DFT results

| crystal | symmetry | theory | energy separation between the two highest valence bands [eV] |
|---|---|---|---|
| tetragonal KNaTl$_{2}$Br$_{8}$ | I$\bar{4}$ | r2SCAN+rVV10 | 0.00 |
| tetragonal BiOCl | P4/nmm | r2SCAN+rVV10 | 0.00 |